Q: What does transition-state theory on r2SCAN+rVV10 give for the reaction N-H* + AlMe2(OiPr) → N-AlMe(OiPr)* + CH4 (first ligand exchange) on β-Si3N4(0001) with 6.0 NH2 and 6.0 NH per nm² (1.50 nm² cell) (remark: this method missed its lab check on barriers)?
A: The log10 of the rate constant of crossing the barrier in s⁻¹ (from the adsorbed state, 100 °C) is -4.3, the log10 of the rate constant of crossing the barrier in s⁻¹ (from the adsorbed state, 200 °C) is -0.7, the log10 of the rate constant of crossing the barrier in s⁻¹ (from the adsorbed state, 300 °C) is 1.7 and the log10 of the rate constant of crossing the barrier in s⁻¹ (from the adsorbed state, 400 °C) is 3.4.

Q: What does transition-state theory on HSE06-D3(BJ)//r2SCAN+rVV10 give for the reaction O-H* + Si(nPr)Cl3 → O-Si(nPr)Cl2* + HCl (first ligand exchange) on hydroxylated α-Al$_{2}$O$_{3}$(0001) with 15.3 bridging OH/nm² (A = 1.37 nm² per surface cell) (remark: r2SCAN+rVV10 missed its lab check on barriers)?
A: The log10 of the rate constant of crossing the barrier in s⁻¹ (from the adsorbed state, 100 °C) is -3.3, the log10 of the rate constant of crossing the barrier in s⁻¹ (from the adsorbed state, 200 °C) is -0.2, the log10 of the rate constant of crossing the barrier in s⁻¹ (from the adsorbed state, 300 °C) is 1.9 and the log10 of the rate constant of crossing the barrier in s⁻¹ (from the adsorbed state, 400 °C) is 3.3.

Q: What does transition-state theory on HSE06-D3(BJ)//r2SCAN+rVV10 give for the reaction PH3(g) + H* → PH2* + H2(g) (exchange with a surface group; the two bonds swap partners) at a surface Si atom on hydrogen-terminated Si(001)-2×1 surface, in-plane strain +1.5% (positive = tensile) (A = 2.44 nm² per surface cell) (remark: not checked against measurements)?
A: The log10 of the rate constant of crossing the barrier in s⁻¹ (from the adsorbed state, 800 °C) is 2.2.

Task: estimate the transition-state theory on RPBE//r2SCAN+rVV10 result for the reaction SnH3* → SnH* + H2(g) (elimination from an adsorbed fragment; the group's H leaves with one of its own H atoms) at the two atoms of one dimer (Ge-SnH3 and Ge-H) on 2×1-reconstructed Si(001), otherwise H-terminated (A = 2.36 nm² per surface cell) (remark: not checked against measurements; a higher saddle may lie on the way; the surface rearranged as it relaxed).
Answer: log10 of the rate constant of crossing the barrier in s⁻¹ (400 °C) 3.4, log10 of the rate constant of crossing the barrier in s⁻¹ (600 °C) 5.5, log10 of the rate constant of crossing the barrier in s⁻¹ (800 °C) 6.9 and log10 of the rate constant of crossing the barrier in s⁻¹ (1000 °C) 7.8

Task: estimate the transition-state theory on RPBE//r2SCAN+rVV10 result for the etch step *AlCl2 + *Cl → AlCl3(g) (the Al is an adatom, and takes Cl from the terrace) on NiAl(110) with a terrace Cl coverage of 1.1 nm⁻² (surface area of 0.92 nm² per cell) (remark: not checked against measurements; a higher saddle may lie on the way; the products lie above the transition state).
Answer: log10 of the rate constant of crossing the barrier in s⁻¹ (25 °C) 10.5, log10 of the rate constant of crossing the barrier in s⁻¹ (250 °C) 11.5 and log10 of the rate constant of crossing the barrier in s⁻¹ (600 °C) 11.9

Task: estimate the transition-state theory on rev-vdW-DF2//r2SCAN+rVV10 result for the reaction Al (adatom) + Ga (top layer) → Al (top layer) + Ga (adatom) (an adatom's exchange into the top layer) on clean GaAs(110) (1.35 nm² cell) (remark: not checked against measurements).
Answer: log10 of the rate constant of crossing the barrier in s⁻¹ (400 °C) 7.2, log10 of the rate constant of crossing the barrier in s⁻¹ (550 °C) 8.3 and log10 of the rate constant of crossing the barrier in s⁻¹ (700 °C) 9.0

Task: estimate the transition-state theory on rev-vdW-DF2//r2SCAN+rVV10 result for the reaction Cl* + H* → HCl(g) (recombinative desorption) with one atom from each of two neighbouring top atoms that aren't dimerised (GeH-Cl and GeH-H) on otherwise H-covered Ge(001)-2×1, strained by −1.5% in its plane (2.48 nm² cell) (remark: r2SCAN+rVV10 missed its lab check on barriers; a lower path may exist).
Answer: log10 of the rate constant of crossing the barrier in s⁻¹ (300 °C) -0.7, log10 of the rate constant of crossing the barrier in s⁻¹ (400 °C) 1.4 and log10 of the rate constant of crossing the barrier in s⁻¹ (500 °C) 2.9

Q: What does transition-state theory on rev-vdW-DF2//r2SCAN+rVV10 give for the etch step *PtF4 + *F → PtF5(g) (the Pt is an adatom, and takes F from the terrace) on Pt(111) whose terrace holds 8.4 F atoms per nm² (surface area of 1.07 nm² per cell) (remark: not checked against measurements; a higher saddle may lie on the way; its electronic state is in doubt; the products lie above the transition state)?
A: The log10 of the rate constant of crossing the barrier in s⁻¹ (25 °C) is 2.7, the log10 of the rate constant of crossing the barrier in s⁻¹ (250 °C) is 7.0 and the log10 of the rate constant of crossing the barrier in s⁻¹ (600 °C) is 9.3.

Q: What does transition-state theory on RPBE//r2SCAN+rVV10 give for the etch step Cl2(g) → 2 Cl (each on 1 Ir) (Cl2 breaking its Cl-Cl bond) on clean (110) surface of IrO$_{2}$ (surface area of 1.20 nm² per cell) (remark: not checked against measurements; the saddle may be that of another motion)?
A: The log10 of the rate constant of crossing the barrier in s⁻¹ (from the adsorbed state, 25 °C) is 10.9, the log10 of the rate constant of crossing the barrier in s⁻¹ (from the adsorbed state, 250 °C) is 11.5 and the log10 of the rate constant of crossing the barrier in s⁻¹ (from the adsorbed state, 600 °C) is 11.8.

Task: estimate the transition-state theory on r2SCAN+rVV10 result for the reaction O-H* + AlMe2(OiPr) → O-AlMe(OiPr)* + CH4 (first ligand exchange) on a-SiO$_{2}$ with 4.1 OH/nm² (A = 1.45 nm² per surface cell) (remark: this method missed its lab check on barriers; one patch of a glass that a learned potential made; the reference surface relaxed to a lower form).
Answer: log10 of the rate constant of crossing the barrier in s⁻¹ (from the adsorbed state, 100 °C) 4.4, log10 of the rate constant of crossing the barrier in s⁻¹ (from the adsorbed state, 200 °C) 6.1, log10 of the rate constant of crossing the barrier in s⁻¹ (from the adsorbed state, 300 °C) 7.2 and log10 of the rate constant of crossing the barrier in s⁻¹ (from the adsorbed state, 400 °C) 8.0

Task: estimate the transition-state theory on r2SCAN+rVV10 result for the reaction PH3(g) → PH2* + H* (dissociative adsorption) at the two atoms of one dimer (bare Si and bare Si) on bare Si$_{0.25}$Ge$_{0.75}$(001)-2×1 surface, epitaxially strained to silicon (−3.0%) (A = 2.36 nm² per surface cell) (remark: this method missed its lab check on barriers; one random arrangement of the alloy).
Answer: log10 of the rate constant of crossing the barrier in s⁻¹ (from the adsorbed state, 300 °C) 6.9, log10 of the rate constant of crossing the barrier in s⁻¹ (from the adsorbed state, 400 °C) 7.7 and log10 of the rate constant of crossing the barrier in s⁻¹ (from the adsorbed state, 500 °C) 8.3

Q: What does transition-state theory on HSE06-D3(BJ)//r2SCAN+rVV10 with a ωB97M-V cluster correction give for the reaction SiH2Cl2(g) → SiH2Cl* + Cl* (dissociative adsorption) at the two atoms of one dimer (bare Si and bare Si) on H-terminated Si$_{0.75}$Ge$_{0.25}$(001)-(2×1) apart from the reaction site (A = 2.41 nm² per surface cell) (remark: r2SCAN+rVV10 missed its lab check on barriers; one random arrangement of the alloy)?
A: The log10 of the rate constant of crossing the barrier in s⁻¹ (from the adsorbed state, 800 °C) is 11.3 and the log10 of the rate constant of crossing the barrier in s⁻¹ (from the adsorbed state, 1000 °C) is 11.4.

Task: estimate the transition-state theory on RPBE//r2SCAN+rVV10 result for the reaction BH3(g) → BH2* + H* (dissociative adsorption; BH2 goes to the Sn atom and H to the Si atom) at the two atoms of one dimer (bare Si and bare Sn) on clean Si(001)-2x1 (A = 2.36 nm² per surface cell) (remark: r2SCAN+rVV10 missed its lab check on barriers).
Answer: log10 of the rate constant of crossing the barrier in s⁻¹ (from the adsorbed state, 400 °C) 11.3, log10 of the rate constant of crossing the barrier in s⁻¹ (from the adsorbed state, 600 °C) 11.7, log10 of the rate constant of crossing the barrier in s⁻¹ (from the adsorbed state, 800 °C) 12.0 and log10 of the rate constant of crossing the barrier in s⁻¹ (from the adsorbed state, 1000 °C) 12.2

Task: estimate the transition-state theory on RPBE//r2SCAN+rVV10 result for the etch step *IrF3 + *F → IrF4(g) (the Ir is an adatom, and takes F from the terrace) on Ir(111) whose terrace holds 3.9 F atoms per nm² (surface area of 1.02 nm² per cell) (remark: not checked against measurements; a higher saddle may lie on the way; a structure isn't fully relaxed; the products lie above the transition state).
Answer: log10 of the rate constant of crossing the barrier in s⁻¹ (25 °C) -1.7, log10 of the rate constant of crossing the barrier in s⁻¹ (250 °C) 4.4 and log10 of the rate constant of crossing the barrier in s⁻¹ (600 °C) 7.6

Task: estimate the transition-state theory on ωB97M-V//r2SCAN+rVV10 result for the reaction MoO2Cl* → MoO2* + Cl* (further dissociation; following MoO2Cl2 → MoO2Cl* + Cl*; the grafted Mo is bonded to two O of the surface) on clean (10$\bar{1}$0) facet of wurtzite-phase ZnO (A = 1.34 nm² per surface cell) (remark: not checked against measurements).
Answer: log10 of the rate constant of crossing the barrier in s⁻¹ (100 °C) 6.9, log10 of the rate constant of crossing the barrier in s⁻¹ (200 °C) 8.2, log10 of the rate constant of crossing the barrier in s⁻¹ (300 °C) 9.1 and log10 of the rate constant of crossing the barrier in s⁻¹ (400 °C) 9.7

Q: What does transition-state theory on r2SCAN+rVV10 give for the reaction Si2H6(g) → Si2H5* + H* (dissociative adsorption) at the two atoms of one dimer (bare Si and bare Si) on clean Si(001)-2×1, with one Sb atom in the nearest like top site that isn't bonded to the site (2.36 nm² cell) (remark: this method missed its lab check on barriers)?
A: The log10 of the rate constant of crossing the barrier in s⁻¹ (from the adsorbed state, 800 °C) is 10.8 and the log10 of the rate constant of crossing the barrier in s⁻¹ (from the adsorbed state, 1000 °C) is 10.9.

Task: estimate the transition-state theory on RPBE//r2SCAN+rVV10 result for the reaction Al (second layer) + Si (top layer) → Al (top layer) + Si (second layer) (direct exchange between the top two layers; the two bonded atoms swap places directly, with no adatom or vacancy to help) on clean Si(001)-(2×1) under −3.0% biaxial strain (A = 2.22 nm² per surface cell) (remark: not checked against measurements; its electronic state is in doubt; the reference surface relaxed to a lower form).
Answer: log10 of the rate constant of crossing the barrier in s⁻¹ (400 °C) 7.2, log10 of the rate constant of crossing the barrier in s⁻¹ (600 °C) 8.7, log10 of the rate constant of crossing the barrier in s⁻¹ (800 °C) 9.6 and log10 of the rate constant of crossing the barrier in s⁻¹ (1000 °C) 10.2

Task: estimate the transition-state theory on HSE06-D3(BJ)//r2SCAN+rVV10 result for the reaction Te (adatom) + As (top layer) → Te (top layer) + As (adatom) (an adatom's exchange into the top layer) on clean AlAs(110) (1.36 nm² cell) (remark: not checked against measurements; a spin crossing wasn't calculated; its electronic state is in doubt).
Answer: log10 of the rate constant of crossing the barrier in s⁻¹ (400 °C) 4.2, log10 of the rate constant of crossing the barrier in s⁻¹ (550 °C) 5.8 and log10 of the rate constant of crossing the barrier in s⁻¹ (700 °C) 6.9

Q: What does transition-state theory on r2SCAN+rVV10 give for the reaction NH3(g) → NH2* + H* (dissociative adsorption; NH2 goes to the Al atom and H to the N atom) at two bonded surface atoms (bare Al and bare N) on bare AlN(10$\bar{1}$0) (A = 1.23 nm² per surface cell) (remark: this method missed its lab check on barriers)?
A: The log10 of the rate constant of crossing the barrier in s⁻¹ (from the adsorbed state, 1100 °C) is 11.0, the log10 of the rate constant of crossing the barrier in s⁻¹ (from the adsorbed state, 1350 °C) is 11.4 and the log10 of the rate constant of crossing the barrier in s⁻¹ (from the adsorbed state, 1600 °C) is 11.7.

Q: What does transition-state theory on r2SCAN+rVV10 give for the reaction SiHCl3(g) → SiHCl2* + Cl* (dissociative adsorption) at the two atoms of one dimer (bare Si and bare Si) on hydrogen-covered Si(001)-(2×1) surface, apart from the reaction site, with one arsenic atom in the nearest equivalent top-layer site that has no bond to the reaction site (As without H, 2.36 nm² supercell) (remark: this method missed its lab check on barriers)?
A: The log10 of the rate constant of crossing the barrier in s⁻¹ (from the adsorbed state, 800 °C) is 10.9 and the log10 of the rate constant of crossing the barrier in s⁻¹ (from the adsorbed state, 1000 °C) is 11.1.

Task: estimate the transition-state theory on r2SCAN+rVV10 result for the reaction SiH2Cl2(g) → SiHCl2* + H* (dissociative adsorption) at the two atoms of one dimer (bare Si and bare Si) on clean 2×1-reconstructed Si(001) surface with one Ga atom at the nearest like surface site to which the reaction site is not bonded (A = 2.36 nm² per surface cell) (remark: this method missed its lab check on barriers).
Answer: log10 of the rate constant of crossing the barrier in s⁻¹ (from the adsorbed state, 800 °C) 10.2 and log10 of the rate constant of crossing the barrier in s⁻¹ (from the adsorbed state, 1000 °C) 10.4

Q: What does transition-state theory on RPBE//r2SCAN+rVV10 give for the reaction Zn (adatom) + Al (top layer) → Zn (top layer) + Al (adatom) (an adatom's exchange into the top layer) on clean AlAs(110) (1.36 nm² cell) (remark: not checked against measurements)?
A: The log10 of the rate constant of crossing the barrier in s⁻¹ (400 °C) is 1.4, the log10 of the rate constant of crossing the barrier in s⁻¹ (550 °C) is 3.5 and the log10 of the rate constant of crossing the barrier in s⁻¹ (700 °C) is 4.9.

Q: What does transition-state theory on ωB97M-V//r2SCAN+rVV10 give for the reaction C2H5* → H* + C2H4(g) (β-hydride elimination; the group's β H atom goes to the Si atom that bore the alkyl) at two neighbouring atoms of a step's edge (Si-C2H5 and Si-H) on otherwise H-terminated 4H-SiC(000$\bar{1}$) with bilayer steps (A = 2.62 nm² per surface cell) (remark: not checked against measurements)?
A: The log10 of the rate constant of crossing the barrier in s⁻¹ (1100 °C) is 1.0, the log10 of the rate constant of crossing the barrier in s⁻¹ (1350 °C) is 3.0 and the log10 of the rate constant of crossing the barrier in s⁻¹ (1600 °C) is 4.4.

Task: estimate the transition-state theory on rev-vdW-DF2//r2SCAN+rVV10 result for the etch step *WBr + *Br → WBr2(g) (the W is an adatom, and takes Br from the terrace) on W(110) whose terrace holds 0.9 Br atoms per nm² (surface area of 1.13 nm² per cell) (remark: not checked against measurements; a higher saddle may lie on the way; the initial surface has a lower form; the products lie above the transition state).
Answer: log10 of the rate constant of crossing the barrier in s⁻¹ (25 °C) 7.5, log10 of the rate constant of crossing the barrier in s⁻¹ (250 °C) 9.7 and log10 of the rate constant of crossing the barrier in s⁻¹ (600 °C) 10.9

Task: estimate the transition-state theory on ωB97M-V//r2SCAN+rVV10 result for the ligand transfer F* + BCl3 → Cl* + BFCl2, which hands Cl to a top Sc atom (originally bonded to 5 F) on ScF$_{3}$(100) (5-fold-coordinated site) (surface area of 1.62 nm² per cell) (remark: r2SCAN+rVV10 missed its lab check on barriers; a higher saddle may lie on the way; a lower path may exist; the products lie above the transition state; the saddle covers only a later part of the step).
Answer: log10 of the rate constant of crossing the barrier in s⁻¹ (from the adsorbed state, 150 °C) 9.9, log10 of the rate constant of crossing the barrier in s⁻¹ (from the adsorbed state, 250 °C) 10.5 and log10 of the rate constant of crossing the barrier in s⁻¹ (from the adsorbed state, 350 °C) 10.9

Task: estimate the transition-state theory on r2SCAN+rVV10 result for the etch step *RuCl + *Cl → RuCl2(g) (the Ru is an adatom, and takes Cl from the terrace) on Ru(0001) whose terrace holds 1.0 Cl atoms per nm² (surface area of 1.01 nm² per cell) (remark: not checked against measurements; a higher saddle may lie on the way; the products lie above the transition state).
Answer: log10 of the rate constant of crossing the barrier in s⁻¹ (25 °C) 3.2, log10 of the rate constant of crossing the barrier in s⁻¹ (250 °C) 7.2 and log10 of the rate constant of crossing the barrier in s⁻¹ (600 °C) 9.4

Task: estimate the transition-state theory on r2SCAN+rVV10 result for the reaction O-H* + (O)2Hf(C5H5)(NMe2)* → (O)3Hf(C5H5)* + HNMe2 (later ligand exchange; following O-H* + HfCp(NMe2)3 → O-Hf(C5H5)(NMe2)2* + HNMe2 and then O-H* + O-Hf(C5H5)(NMe2)2* → (O)2Hf(C5H5)(NMe2)* + HNMe2; the grafted Hf is bonded to three O of the surface) on hydroxylated m-HfO$_{2}$($\bar{1}$11), OH_t = 2.3 nm⁻² and OH_br = 2.3 nm⁻² (t = terminal, br = bridging) (A = 1.31 nm² per surface cell) (remark: this method missed its lab check on barriers; the products lie above the transition state).
Answer: log10 of the rate constant of crossing the barrier in s⁻¹ (100 °C) -3.6, log10 of the rate constant of crossing the barrier in s⁻¹ (200 °C) -0.1, log10 of the rate constant of crossing the barrier in s⁻¹ (300 °C) 2.2 and log10 of the rate constant of crossing the barrier in s⁻¹ (400 °C) 3.9

Q: What does transition-state theory on r2SCAN+rVV10 give for the reaction NH3(g) → NH2* + H* (dissociative adsorption; NH2 goes to the Ga rest atom and H to the Ga adatom) at an adatom and the nearest rest atom (bare Ga and bare Ga) on clean GaN(0001)-2×2 with Ga adatoms (1.05 nm² cell) (remark: this method missed its lab check on barriers)?
A: The log10 of the rate constant of crossing the barrier in s⁻¹ (from the adsorbed state, 700 °C) is 7.1, the log10 of the rate constant of crossing the barrier in s⁻¹ (from the adsorbed state, 900 °C) is 8.1 and the log10 of the rate constant of crossing the barrier in s⁻¹ (from the adsorbed state, 1100 °C) is 8.8.

Q: What does transition-state theory on RPBE//r2SCAN+rVV10 give for the reaction O-H* + AlMe2Cl → O-AlMeCl* + CH4 (first ligand exchange) on a-Ta$_{2}$O$_{5}$ with 4.7 OH/nm² (A = 1.27 nm² per surface cell) (remark: r2SCAN+rVV10 missed its lab check on barriers; one patch of a glass that a learned potential made; other bonds change too)?
A: The log10 of the rate constant of crossing the barrier in s⁻¹ (from the adsorbed state, 100 °C) is 4.4, the log10 of the rate constant of crossing the barrier in s⁻¹ (from the adsorbed state, 200 °C) is 6.1, the log10 of the rate constant of crossing the barrier in s⁻¹ (from the adsorbed state, 300 °C) is 7.2 and the log10 of the rate constant of crossing the barrier in s⁻¹ (from the adsorbed state, 400 °C) is 8.0.